First-principles data

Within DFT-r2SCAN, La1 Mg1 N1 O1 (space group Pmc2₁) is found to have a unit cell dimension a of 3.975 Å, a lattice constant b of 6.017 Å, a c-axis lattice parameter of 5.459 Å, a D_calc of 4.914 g/cc, a nearest-neighbor distance averaged over all atoms of 2.118 Å and an average nearest-neighbor distance around O (CN = 2) of 1.991 Å. Within DFT-PBEsol, the (100) surface of ScTaCo2Bi2 (space group Pmn21) (4.3 Å film) is found to have an electron affinity χ of 3.93 eV. Within optB88-vdW, a two-dimensional crystal of Cd1 Cl2 O2 Pb2 (space group C2/m) (2 layers thick) is found to have a calculated band gap E_g of 2.64 eV. Within DFT (LDA), the point defect V_Sb× (next to 2 S and 4 Te) in a sheet of S1 Sb4 Te5 (40-atom supercell) is found to have a calculated largest spacing between adjacent energy levels near the Fermi level of 0.516 eV and a calculated highest occupied to lowest unoccupied eigenvalue gap of 0.000 eV.